rigid-ion Morse (force field) run on scandium aluminate [Cm] finished: wavenumber of the lowest-lying optical phonon at the Brillouin zone centre (negative if imaginary) = -27.42 cm-1
PET-OMat-S (machine-learned potential) run on Al2GaNAs2 [P3m1] finished: wavenumber of the lowest-lying optical phonon at the Brillouin zone centre (negative if imaginary) = 57.54 cm-1
BLYP run on ordered In0.5Sc0.5N [P3m1] finished: wavenumber of the lowest-lying optical phonon at the Brillouin zone centre (negative if imaginary) = 120.9 cm-1
PET-OMAD-S (machine-learned potential) run on Y2GaN3 [Cm] finished: wavenumber of the lowest-lying optical phonon at the Brillouin zone centre (negative if imaginary) = 75.47 cm-1